First-principles data

According to DFT-PBEsol, orthorhombic NbYSi$_2$ (Pmc2$_1$) has a density of states N(E) averaged over approximately E$_F$ ± 0.2 eV of 0.288 states/eV per atom.

According to DFT-PBE, cubic NiAs$_2$ (Fm$\bar{3}$m) (+1.5% uniaxial deformation along [110]) has a density of states N(E) averaged over approximately E$_F$ ± 0.2 eV of 0.326 states/eV per atom, an average Fermi velocity of 5.414 10⁵ m/s, an E(ε) − E(0) of 0.765 meV/atom and a uniaxial tensile stress (negative in compression) of 1.024 GPa.

According to LAK, trigonal Mo$_2$Hf$_4$BN (P$\bar{3}$m1) has a density of states N(E) averaged over approximately E$_F$ ± 0.2 eV of 0.904 states/eV per atom.

According to DFT (LDA), monoclinic IrTiSe$_4$ (P2/m) has a density of states N(E) averaged over approximately E$_F$ ± 0.2 eV of 0.544 states/eV per atom.

According to DFT (LDA), AgCuAl2 (P-6m2) has a density of states N(E) averaged over approximately E$_F$ ± 0.2 eV of 0.227 states/eV per atom and an average Fermi velocity of 9.094 10⁵ m/s.

At the DFT (LDA) level, tetragonal MoWGeSi$_3$ (P4mm) shows a density of states N(E) averaged over approximately E$_F$ ± 0.2 eV of 0.120 states/eV per atom.

According to DFT-PBEsol, HfTi3Si2Ge2 (Pm) has a density of states N(E) averaged over approximately E$_F$ ± 0.2 eV of 0.275 states/eV per atom.

According to DFT-PBE, orthorhombic Sn$_2$ZrO (Cmmm) has a density of states N(E) averaged over approximately E$_F$ ± 0.2 eV of 0.378 states/eV per atom.

At the DFT (r2SCAN) level, trigonal Ta$_2$SSe$_3$ (P3m1) shows a density of states N(E) averaged over approximately E$_F$ ± 0.2 eV of 0.733 states/eV per atom.

According to LDA (VWN), MoPtTe4 (P-6m2) has a density of states N(E) averaged over approximately E$_F$ ± 0.2 eV of 0.492 states/eV per atom.

According to rev-vdW-DF2, PbSiGe2 (Pmm2) (+4.5% uniaxial strain along [100], other dimensions held) (remark: doubtful) has a density of states N(E) averaged over approximately E$_F$ ± 0.2 eV of 0.130 states/eV per atom.

According to DFT-PBE, a sheet of NbSTe has a density of states N(E) averaged over approximately E$_F$ ± 0.2 eV of 1.155 states/eV per atom.

At the DFT (r2SCAN) level, TiW (Cmmm) (+1.5% uniaxial strain along [010]) shows a density of states N(E) averaged over approximately E$_F$ ± 0.2 eV of 1.301 states/eV per atom, an average Fermi velocity of 4.125 10⁵ m/s, an E(ε) − E(0) of 2.570 meV/atom and a uniaxial tensile stress (negative in compression) of 3.184 GPa.

According to WC, monoclinic AlCu$_2$Rh (P2/m) (fixed NiCu$_2$Al cell) has a density of states N(E) averaged over approximately E$_F$ ± 0.2 eV of 0.403 states/eV per atom and an average Fermi velocity of 5.440 10⁵ m/s.

According to DFT-PBEsol, trigonal NbSrSbS$_6$ (P312) (+3% strain along [0001], no Poisson relaxation) (remark: doubtful) has a density of states N(E) averaged over approximately E$_F$ ± 0.2 eV of 0.112 states/eV per atom.

At the PBE+D3(BJ) level, beta-In$_2$Se$_3$ (R$\bar{3}$m) shows a density of states N(E) averaged over approximately E$_F$ ± 0.2 eV of 0.103 states/eV per atom.